Calculations on the (10-10) surface of SrPt2CuSi2 (space group P-3m1) (3.6 Å film) with r2SCAN+SOC yield a computed band gap of 0.00 eV.